| Crystal | Symmetry | System | Theory | Remark | Surface energy σ [J/m²] |
|---|---|---|---|---|---|
| (010) Sr2BiIrO6 surface | P21/c, monoclinic | terminated by O over O and Sr | DFT (r2SCAN) | - | 0.77 |
| (110) BiFeO4 surface | I41md, tetragonal | terminated by 2 O over BiFe | DFT (r2SCAN) | - | 0.67 |
| Y4Zr3O12 | P-1 | (001) surface, ending in 2 O over Zr | DFT (r2SCAN) | - | 1.38 |
| (10-1) Y4In2O surface | P21/m, monoclinic | terminated by O over Y | DFT (r2SCAN) | - | 0.82 |
| (041) YRhB4 surface | Pbam, orthorhombic | terminated by 2 B over B | DFT (r2SCAN) | - | 1.92 |
| (110) RbCuO surface | I4/mmm, tetragonal | terminated by 2 Rb over CuO2 | DFT (r2SCAN) | - | 0.25 |
| (111) rock-salt YSb surface | - | terminated by half a layer of Sb over Y | r²SCAN+rVV10 | - | 1.65 |
| (100) ordered Sn0.5Ge0.5F3 surface | Fm-3m, cubic | terminated by F over SnGeF4 | DFT (r2SCAN) | - | 0.10 |
| Zr2NiAl3 | R-3m | (01-12) surface, ending in half a plane of Al over Zr | DFT (r2SCAN) | - | 2.08 |
| (0001) RbLuS2 surface | R-3m, rhombohedral | terminated by half a layer of Rb over S | r²SCAN+rVV10 | The ionisation energy lies outside the usual range, so it may be wrong | 0.67 |
| (110) orthorhombic RuB2 surface | - | terminated by B over Ru | DFT (r2SCAN) | - | 2.19 |
| (210) TiNiP surface | Pnma, orthorhombic | terminated by P over Ti | DFT (r2SCAN) | - | 1.63 |
| Ti8PdZn3 | P4/mmm | (106) surface, ending in Ti8PdZn3 over Ti8PdZn3 | DFT (r2SCAN) | - | 2.00 |
| (011) C10H20CaN2O8S2 surface | P-1, triclinic | terminated by O over 2 H | r²SCAN+rVV10 | - | 0.25 |
| eta-AuSn4 | Ccce | (001) surface, ending in 2 Sn over Au | DFT (r2SCAN) | - | 0.47 |
| (10-11) Sr5V3O13 surface | P63/m, hexagonal | terminated by half a layer of O over half a layer of Sr, O, half a layer of O and SrVO | DFT (r2SCAN) | - | 0.69 |